PBEsol run on zinc blende GaN with Yb on 8.33% of the cation sites, stress-free, one quasi-random Ga44Yb4N48 cell (remark: not checked against measurements) finished: energy relative to the wurtzite phase = 21.5 meV per formula unit
HISS run on V_O near the a-Al2O3/a-In3GaZn2O8 interface, 0.4 Å into the amorphous Al2O3 from interface 1, at a site bonded to 3 Al (remark: one site in one model; one charge is only metastable; not converged with the cell's size; a lower structure may be missing; the same calculation in HSE06 missed its lab check) finished: transition level above valence band of amorphous In3GaZn2O8 (+2/+1) = 5.59 eV, transition level above valence band of amorphous In3GaZn2O8 (+2/0) = 4.51 eV
r2SCAN run on Σ67 (337)[1-10] symmetrical tilt boundary in face-centered cubic silver (remark: not checked against measurements) finished: work of cleaving the perfect crystal on the boundary's planes = 2.10 J/m²
RPBE + harmonic transition-state theory on rescaled r²SCAN geometries and vibrations run on titanium trialuminide (space group #139), diffusion of interstitial C, in the fastest direction, nearly isotropic (remark: not checked against measurements) finished: log10 of the diffusivity in m²/s (100 °C) = -32.6, log10 of the diffusivity in m²/s (400 °C) = -20.4, log10 of the diffusivity in m²/s (800 °C) = -14.7, activation energy of diffusion (Arrhenius slope at 400 °C) = 2.04 eV, log10 of the diffusion prefactor D0 in m²/s (400 °C) = -5.1
HSE06 run on silicon-I, B–Te complex (B_Si–Te_Si), in its lowest form at each charge (remark: a charge isn't stable at this strain) finished: transition level above the valence band top at -2% biaxial strain in the (001) plane in the most favourable orientation (+1/0) = 0.892 eV, transition level above the valence band top at +2% biaxial strain in the (001) plane in the most favourable orientation (+1/0) = 0.853 eV
DD-r²SCAN + one-dimensional multiphonon theory with HSE06 coupling run on monoclinic HfO2 (space group P21/c), C on O's site, on the O site with 3 Hf neighbours at a mean 2.08 Å, net spin 1 μB at charge +1 and 0 μB at charge 0, in a metastable form at charge 0 (remark: it has rearranged away from the named sites; one charge is never the lowest (negative U); the carrier changes its orbital on the way; other routes probably dominate; depends on where the coupling is taken; such values missed their lab check badly, and real capture can be far faster) finished: direct multiphonon capture cross-section at 300 K (electron capture at charge +1) = 3.2e-20 cm²
scalar-relativistic r²SCAN run on isolated neutral Mn–Mo atom pair, lowest electronic state found, relative to the separate atoms (remark: not checked against measurements) finished: interaction energy (2 Å apart) = -0.355 eV, interaction energy (2.2 Å apart) = -0.691 eV
HSE06 run on wurtzite AlN co-doped with Be on 2.08% of cation sites and O on 2.08% of anion sites, stress-free, one quasi-random Al47BeN47O cell, single domain (remark: not checked against measurements) finished: elastic constant C11 = 399 GPa, elastic constant C12 = 138 GPa, elastic constant C13 = 108 GPa, elastic constant C33 = 378 GPa, elastic constant C44 = 122 GPa
r²SCAN with spin–orbit coupling run on Sr2Bi3 intermetallic (space group #52), r2SCAN structure, axes c < b < a (remark: without dispersion, so weakly bound layers or chains may lie too far apart) finished: ballistic conductance per area (across the (111) plane) = 0.169 ×10¹⁵ S/m²
ωB97M-V//ωB97X-D3(BJ) run on gas-phase dissociation SiMe3F⁺ → SiMe2F⁺ + CH3 (remark: not checked against measurements) finished: dissociation energy at 0 K = 0.90 eV
r2SCAN run on amorphous InGaZnO4, O atom (bonded to 1 In, 1 Ga and 2 Zn; 3.19 Å from the defect) at an O vacancy holding one H (charge -1; as H on metal; the missing O was bonded to 2 In and 1 Zn; nearest metals In at 2.0 Å, In at 2.1 Å, Zn at 2.4 Å, Ga at 2.8 Å and Ga at 2.9 Å) (remark: such values missed their lab check; a learned potential made the glass; metals trap two of the electrons, and in HSE06 such forms are almost never as stable as charge +1) finished: quadrupole coupling C_Q of ¹⁷O = -2.76 MHz, field-gradient asymmetry η = 0.60
transition-state theory on PBE0-D3(BJ) run on the gas-phase reaction AsH2(NMe2) → AsH + HNMe2 (remark: not checked against measurements; the products need a change of spin) finished: log10 of the high-pressure rate constant in s⁻¹ (200 °C) = -5.6, log10 of the high-pressure rate constant in s⁻¹ (300 °C) = -2.3, log10 of the high-pressure rate constant in s⁻¹ (400 °C) = 0.0